Simulation summary

formula, symmetry, case, functional, result
InTiHf3, "Cmcm, #63", "point defect Ta_Hf (site 2 of 3), x_Ta = 8.33%", GGA-PBEsol, density of states within about 0.4 eV of the Fermi level 0.991 states/eV per atom
Fe2TiSr3O9, "P-3m1, #164", "point defect Ni_Fe, 1 in every 6 substituted", r²SCAN, density of states within about 0.4 eV of the Fermi level 0.104 states/eV per atom; net spin moment of the cell 20 μB; largest spin moment on one atom 3.207 μB
Ti2CGe, "R-3m, #166", -, GGA-PBEsol, density of states within about 0.4 eV of the Fermi level 0.514 states/eV per atom
CuAuO2, I4122, "Cd substituting for Au, 1 in 8", r²SCAN, density of states within about 0.4 eV of the Fermi level 0.451 states/eV per atom
Al2Ni4ZrSc, "P-6m2, #187", "point defect Ga_Al, x_Ga = 25%", mBEEF, density of states within about 0.4 eV of the Fermi level 0.613 states/eV per atom
Ca5Ge3, "I4/mcm, #140", "point defect Sb_Ge (8-fold site), 1 in every 12 substituted", HSEsol, density of states within about 0.4 eV of the Fermi level 0.169 states/eV per atom
SrCa2Pt8Pd, C2/m, "neutral Pd-on-Pt antisite (7-fold site), 36-atom cell", optB88-vdW, density of states within about 0.4 eV of the Fermi level 0.615 states/eV per atom
ordered In0.5Ga0.5As0.5Sb0.5, "P4mm, #99", "point defect Ge_As, 1 in every 8 substituted", BEEF-vdW, density of states within about 0.4 eV of the Fermi level 0.412 states/eV per atom